[LAK on r2SCAN geometries] low-density amorphous InGaZnO4 (4.75 g/cm³), O atom (bonded to 2 Ga and 1 Zn; 2.91 Å from the defect) at an O vacancy (charge 0; the missing O was bonded to 2 In and 1 Ga; nearest metals Ga at 1.4 Å, In at 1.7 Å, In at 2.3 Å, Ga at 3.3 Å and Zn at 3.8 Å) (remark: such values missed their lab check; a learned potential made the glass): electric quadrupole coupling constant C_Q of the O-17 nucleus = -4.32 MHz